DFT results

Zn₅Al₂S₈ [C2]
functional: r²SCAN
bulk modulus B: 64 GPa

C15 HfW₂ [Fd3̄m]
functional: r²SCAN
bulk modulus B: 231 GPa

MnFe₃Ga₂ [Cmmm]
functional: r²SCAN
bulk modulus B: 125 GPa

V₂AlB₆ [P6/mmm]
functional: r²SCAN
bulk modulus B: 237 GPa